| Formula | Space group | Functional | Result |
|---|---|---|---|
| Tl<sub>2</sub>NiMnBr<sub>6</sub> | P2<sub>1</sub>/c | r2SCAN+U+rVV10 | density ρ 6.08 g/cm3; energy relative to competing phases 42 meV/atom |
| SrAs<sub>3</sub> | C2/m | r2SCAN+rVV10 | density ρ 4.88 g/cm3; energy relative to competing phases 79 meV/atom; cohesive energy 3.45 eV/atom |